Calculated properties

Formula & Symmetry & Functional & Result & experiment \\
\hline
Y₂W₂O₇ & C2/m, No. 12 & hybrid DFT (HSE06) & high-frequency dielectric constant 6.17; refractive index 2.48; n_max − n_min 0.133; below-bandgap Fresnel reflectance 0.181; electronic part of the polarisability (α_el) 20.7 Å³ per formula unit & - \\
BaMnS3 & P63/mmc & hybrid DFT (HSE06) & high-frequency dielectric constant 8.76; refractive index 2.96; n_max − n_min 0.808; below-bandgap Fresnel reflectance 0.245; electronic part of the polarisability (α_el) 19.2 Å³ per formula unit & - \\
Sr₄HfO₆ & R3̄c, No. 167 & DFT (r2SCAN) & high-frequency dielectric constant 3.69; ionic contribution to the dielectric constant 15.0; refractive index 1.92; n_max − n_min 0.052; below-bandgap Fresnel reflectance 0.099; electronic part of the polarisability (α_el) 19.4 Å³ per formula unit & - \\
Tl₂B₂Se₇ & C2/c, No. 15 & r2SCAN and r2SCAN+rVV10 & high-frequency dielectric constant 7.25; ionic contribution to the dielectric constant 5.58; refractive index 2.69; n_max − n_min 0.481; below-bandgap Fresnel reflectance 0.210; electronic part of the polarisability (α_el) 45.3 Å³ per formula unit & - \\
LiBr·H2O & Cmcm & DFT (r2SCAN) & high-frequency dielectric constant 2.80; ionic contribution to the dielectric constant 6.18; refractive index 1.67; n_max − n_min 0.025; below-bandgap Fresnel reflectance 0.063; electronic part of the polarisability (α_el) 5.67 Å³ per formula unit & - \\
Bi₄V₂O₁₁ & Cm, No. 8 & DFT (r2SCAN) & high-frequency dielectric constant 5.14; ionic contribution to the dielectric constant 19.8; refractive index 2.27; n_max − n_min 0.101; below-bandgap Fresnel reflectance 0.150; electronic part of the polarisability (α_el) 35.5 Å³ per formula unit & Bi2VO5.5 (alloy): refractive index 2.4 (film, at 532 nm) \\
lithium hypomanganate & Pmn2₁, No. 31 & hybrid DFT (HSE06) & high-frequency dielectric constant 3.16; refractive index 1.78; n_max − n_min 0.047; below-bandgap Fresnel reflectance 0.078; electronic part of the polarisability (α_el) 8.25 Å³ per formula unit & - \\
Ni₂GaS₃ & Cc, No. 9 & hybrid DFT (HSE06) & high-frequency dielectric constant 9.89; refractive index 3.14; n_max − n_min 0.806; below-bandgap Fresnel reflectance 0.268; electronic part of the polarisability (α_el) 19.0 Å³ per formula unit & - \\
Al₄As₂O₉ & Pbam, No. 55 & DFT (r2SCAN) & high-frequency dielectric constant 3.36; ionic contribution to the dielectric constant 5.26; refractive index 1.83; n_max − n_min 0.041; below-bandgap Fresnel reflectance 0.087; electronic part of the polarisability (α_el) 17.8 Å³ per formula unit & - \\
AgGeF₆ & P1̄, No. 2 & r2SCAN and HSE06 & high-frequency dielectric constant 2.48; ionic contribution to the dielectric constant 3.48; refractive index 1.57; n_max − n_min 0.173; below-bandgap Fresnel reflectance 0.050; electronic part of the polarisability (α_el) 8.16 Å³ per formula unit & - \\
α-cupric pyrophosphate & C2/c, No. 15 & hybrid DFT (HSE06) & high-frequency dielectric constant 3.06; refractive index 1.75; n_max − n_min 0.157; below-bandgap Fresnel reflectance 0.074; electronic part of the polarisability (α_el) 12.0 Å³ per formula unit & - \\
K3MnO4 & I-42m & r2SCAN+U and HSE06 & high-frequency dielectric constant 2.65; refractive index 1.63; n_max − n_min 0.013; below-bandgap Fresnel reflectance 0.057; electronic part of the polarisability (α_el) 12.4 Å³ per formula unit; max. polar LO freq. 825 1/cm & - \\
Pb₉TiO₁₁ & P4, No. 75 & r2SCAN and r2SCAN+rVV10 & high-frequency dielectric constant 6.16; ionic contribution to the dielectric constant 15.8; refractive index 2.48; n_max − n_min 0.215; below-bandgap Fresnel reflectance 0.181; electronic part of the polarisability (α_el) 57.5 Å³ per formula unit & - \\
LaNb₃O₉ & P2₁/m, No. 11 & hybrid DFT (HSE06) & high-frequency dielectric constant 5.06; refractive index 2.25; n_max − n_min 0.156; below-bandgap Fresnel reflectance 0.148; electronic part of the polarisability (α_el) 23.5 Å³ per formula unit & - \\
SrHf(PO₄)₂ & C2/c, No. 15 & hybrid DFT (HSE06) & high-frequency dielectric constant 2.73; refractive index 1.65; n_max − n_min 0.027; below-bandgap Fresnel reflectance 0.061; electronic part of the polarisability (α_el) 14.6 Å³ per formula unit & - \\
Cr₂Ta₂O₁₁ & R3̄m, No. 166 & hybrid DFT (HSE06) & high-frequency dielectric constant 4.35; refractive index 2.09; n_max − n_min 0.200; below-bandgap Fresnel reflectance 0.124; electronic part of the polarisability (α_el) 26.4 Å³ per formula unit & - \\